Simulation summary

Within MACE-MPA-0 (machine-learned potential), Fe7Ni3 (space group C2/m) (+2% uniaxial strain along [001], other dimensions held) is found to have an energy relative to the unstrained cell of 3.365 meV/atom and a uniaxial stress, positive in tension of 4.548 GPa.